DFT results

barium magnesium tetrafluoride (BaMgF₄) [Cmcm], +1% uniaxial strain parallel to [010]
functional: MACE-MPA-0 (machine-learned potential)
energy difference ΔE with respect to the unstrained lattice: 0.243 meV/atom
uniaxial tensile stress (negative in compression): 0.510 GPa

CoPdNi₃ [Imm2], -1.2% uniaxial strain parallel to [001]
functional: MACE-MPA-0 (machine-learned potential)
energy difference ΔE with respect to the unstrained lattice: 1.183 meV/atom
uniaxial tensile stress (negative in compression): -2.709 GPa

CrFe₃Te₄ [P4̄3m], under biaxial strain of -3% in the (001) plane
functional: PBEsol
energy difference ΔE with respect to the unstrained lattice: 4.090 meV/atom
direction-averaged in-plane stress σ_ip (positive for tension): -1.119 GPa

SrRhNiBiSb [P4/nmm], +6.75% [100]/[001] shear strain
functional: MACE-MPA-0 (machine-learned potential)
energy difference ΔE with respect to the unstrained lattice: 8.106 meV/atom
shear stress: 1.823 GPa

cadmoselite (cadmium(II) selenide), +6.75% [112̄0]/[0001] shear strain
functional: TPSS
energy difference ΔE with respect to the unstrained lattice: 5.230 meV/atom
shear stress: 0.830 GPa

Cs₃NbO₄ [Imm2], under biaxial strain of +0.75% in the (001) plane
functional: PET-OMAD-S (machine-learned potential)
energy difference ΔE with respect to the unstrained lattice: 0.382 meV/atom
direction-averaged in-plane stress σ_ip (positive for tension): 0.314 GPa

Mo2Co [I4/mcm], -2.25% uniaxial strain along [110]
functional: SevenNet-0 (machine-learned potential)
energy difference ΔE with respect to the unstrained lattice: 2.172 meV/atom
uniaxial tensile stress (negative in compression): -2.279 GPa

Ti₃Cu₄ [I4/mmm], under biaxial strain of +1.2% in the (001) plane
functional: EAM (force field)
energy difference ΔE with respect to the unstrained lattice: 0.852 meV/atom
direction-averaged in-plane stress σ_ip (positive for tension): 0.856 GPa

UAu2Sn [R-3m], +2.25% uniaxial strain along [1-100], other dimensions held
functional: CHGNet 0.3.0 (machine-learned potential)
energy difference ΔE with respect to the unstrained lattice: 2.458 meV/atom
uniaxial tensile stress (negative in compression): 1.531 GPa

ζ′-Au₅Sn, under biaxial strain of -3% in the (0001) plane
functional: PET-OMat-S (machine-learned potential)
energy difference ΔE with respect to the unstrained lattice: 11.64 meV/atom
direction-averaged in-plane stress σ_ip (positive for tension): -3.635 GPa

ZrPt₂S₆ [C2/m], -0.5% uniaxial strain parallel to [010]
functional: rev-vdW-DF2
energy difference ΔE with respect to the unstrained lattice: 0.255 meV/atom
uniaxial tensile stress (negative in compression): -0.773 GPa

Mg₄ZnHgAs₄ [P3m1], -4.5% uniaxial strain parallel to [0001]
functional: PET-MAD-S 1.6+D3(BJ) (machine-learned potential)
energy difference ΔE with respect to the unstrained lattice: 12.81 meV/atom
uniaxial tensile stress (negative in compression): -4.464 GPa